DFT results

Formula  Space group  Functional  Remark  Computed bandgap energy [eV]  experiment
CdI2-type tin diselenide  -  evGW0@r2SCAN  -  1.41  band gap 1.0 eV (n-type)
monoclinic AgSe  C2/m, monoclinic  HISS  doubtful: it relaxed to a cell whose proportions differ from the given one's by over 8%  0.00  -